Within rev-vdW-DF2, the reaction HCOOH* → HCOO* + H* on Mo(110) precovered with 2.3 acac per nm² (1.75 nm² cell, acac: acetylacetonate) (remark: this method missed its lab check on clean surfaces' barriers; the layer has a lower arrangement that the search missed; the clean surface's cell may differ in width) is found to have an E$_{TS}$(covered) − E$_{TS}$(clean), both relative to the gas phase of 0.26 eV.
the reaction RhF6* + Si* → RhF5* + SiF* on Rh(111) precovered with 9.9 Si per nm² (1.01 nm² cell) was studied in optB88-vdW//rev-vdW-DF2 (remark: the same calculation in rev-vdW-DF2 missed its lab check on clean surfaces' barriers; the surface itself rearranges; only an estimate, as no saddle converged), where its E$_{TS}$(covered) − E$_{TS}$(clean), both relative to the gas phase equals -1.62 eV.
Within RPBE//rev-vdW-DF2, the reaction SiH3Cl* → SiH2Cl* + H* on Si-terminated tetragonal WSi2(112) precovered with 9.6 Si per nm² (1.24 nm² cell) (remark: the surface itself rearranges; the clean surface's value is doubtful) is found to have an E$_{TS}$(covered) − E$_{TS}$(clean), both relative to the gas phase of 0.16 eV.
the reaction Ru(Me-amd)2(CO)2* + H* → Ru(Me-amd)(CO)2* + HMe-amd* on Ru(0001) precovered with 10.1 H per nm² (1.59 nm² cell, HMe-amd: N,N'-dimethylacetamidine, Me-amd: N,N'-dimethylacetamidinate) was studied in optB88-vdW//rev-vdW-DF2 (remark: the same calculation in rev-vdW-DF2 missed its lab check on clean surfaces' barriers; the search may have missed a lower arrangement of the layer; the clean surface's value is doubtful; the barrier may be too low, as DFT didn't follow the whole path; the clean surface was searched harder than the layer; the clean surface's cell may differ in width), where its E$_{TS}$(covered) − E$_{TS}$(clean), both relative to the gas phase equals 0.59 eV.
Within r2SCAN+rVV10//rev-vdW-DF2, the reaction ScCp2Cl* → Sc(cyclo[CCHCHCHCH])CpCl* + H* on Al/Sc-terminated Al3Sc(111) precovered with 15.3 Al per nm² (2.03 nm² cell) (remark: the same calculation in rev-vdW-DF2 missed its lab check on clean surfaces' barriers; the surface itself rearranges; it binds differently on the clean surface) is found to have an E$_{TS}$(covered) − E$_{TS}$(clean), both relative to the gas phase of 0.63 eV.
SiH$_2$Cl$_2$* → SiH$_2$Cl* + Cl* on Ni-precovered, Si-terminated NiSi$_2$(111) (15.6 Ni/nm²) (1.15 nm² surface supercell) was studied in optB88-vdW//rev-vdW-DF2 (remark: the same calculation in rev-vdW-DF2 missed its lab check on clean surfaces' barriers; it binds differently on the clean surface), where its E$_{TS}$(covered) − E$_{TS}$(clean), both relative to the gas phase equals -1.50 eV.
Ti(CH$_3$)Cl$_3$* → TiCl$_3$* + CH$_3$* on Ti-precovered, Al-terminated Al$_3$Ti(110) (17.9 Ti/nm²) (1.4 nm² surface supercell) was studied in rev-vdW-DF2 (remark: this method missed its lab check on clean surfaces' barriers; the saddle has no imaginary mode on a rigid slab; the surface itself rearranges; the clean surface was searched harder than the layer), where its E$_{TS}$(covered) − E$_{TS}$(clean), both relative to the gas phase equals -4.46 eV.
the reaction Ir(EtCp)(cod)* → Ir(EtCp)* + cod* on Ir(111) precovered with 0.6 (EtCp) per nm² (1.61 nm² cell, cod: 1,5-cyclooctadiene) was studied in rev-vdW-DF2 (remark: this method missed its lab check on clean surfaces' barriers; a lower path, on which other bonds change too, may exist; DFT didn't follow the whole path; it binds differently on the clean surface; the clean surface's value is doubtful), where its E$_{TS}$(covered) − E$_{TS}$(clean), both relative to the gas phase equals 0.36 eV.